{"formula": "Pca2₁ Hf0.25Zr0.75O2 with 3.12% Ca on cation sites, compensated by vacancies on 1.56% of O sites", "case": "zero stress, single Zr24Hf7CaO63 SQS, homogeneous polarization switching via Pbcm, O ions crossing the cation planes", "xc": "r²SCAN", "remark": "not checked against measurements", "polarization switching barrier [meV per formula unit]": 150.2, "energy of the switched state referenced to the as-built state, dopants staying on the same sites [meV per formula unit]": 0.2, "Psp (half the switching charge along c) [μC/cm²]": 66.7}
{"formula": "wurtzite AlN co-doped with In (16.7% of cation sites) and Gd (16.7% of cation sites)", "case": "zero external stress, single Al32In8Gd8N48 SQS cell, concerted ferroelectric switching via layered hexagonal geometry", "xc": "LDA", "remark": "not checked against measurements", "polarization switching barrier [meV per formula unit]": 247.4, "energy of the switched state referenced to the as-built state, dopants staying on the same sites [meV per formula unit]": 0.0, "Psp (half the switching charge along c) [μC/cm²]": 119.0}
{"formula": "polar Pca2₁ phase of HfO2 with 3.12 cat.% Al and H on 1.56% of anion sites", "case": "σ = 0, Hf31AlO63H SQS (one configuration), homogeneous P reversal through P4_2/nmc", "xc": "GGA-PBEsol", "remark": "not checked against measurements; the tetragonal structure is distorted", "polarization switching barrier [meV per formula unit]": 74.8, "energy of the switched state referenced to the as-built state, dopants staying on the same sites [meV per formula unit]": 14.6, "Psp (half the switching charge along c) [μC/cm²]": 52.4}
{"formula": "Pca2_1 ZrO2:Sr with 3.12% Sr on the cation sublattice and 1.56% compensating plus 3.12% uncompensated V_O on the O sublattice", "case": "zero external stress, one special quasi-random Zr31SrO61 cell, domain-wall-free switching with interchange of the spacer and polar layers", "xc": "r2SCAN+rVV10", "remark": "not checked against measurements", "polarization switching barrier [meV per formula unit]": 40.5, "energy of the switched state referenced to the as-built state, dopants staying on the same sites [meV per formula unit]": 30.4, "Psp (half the switching charge along c) [μC/cm²]": 46.2}